Calculations on the (10-10) surface of Sn3PtTe8 (P-3m1, no. 164) (7.4 Å thick film) with PBE yield a surface energy of 0.23 J/m2.